Calculated properties

formula & theory & remark & thermochemical threshold energy at 0 K [eV] \\
\hline
the gas-phase dissociative electron attachment e⁻ + GeF3Br → GeF3 + Br⁻ & ωB97M-V//ωB97X-D3(BJ) & not checked against measurements & 0.06 \\